Simulation summary

compound	case	method	remark	result
Ge(100)-(2×1):H with one H per dimer atom	reaction Ge-H* + SnCl4 → Ge-Cl* + SnHCl3, 1.28 nm² supercell	r²SCAN+rVV10	-	d_Ge-Cl (new bond, product state) 2.19 angstrom
Si0.5Ge0.5(100) (2×1) reconstruction with one Cl on each atom of the dimers	etch step (*Ge)2GeCl2 + HCl(g) → (*Ge)GeCl3 + *GeH (HCl breaking the Ge-Ge back bond; once the site has reacted with 1 Cl2), at a site where one Ge atom starts bonded to Cl at 2.14, Cl at 2.25, Ge at 2.43, Ge at 2.53 Å, 1.22 nm² cell	r²SCAN+rVV10	includes the strain of a crowded layer; one random arrangement of the alloy	r(Ge–Cl) for the newly formed bond, product 2.15 angstrom; r(Ge–H) for the newly formed bond, product 1.53 angstrom